DFT-PBE predicts that the (010) facet of TaAl [#65] (6.3 Å thick layer) has a WF of 4.07 eV.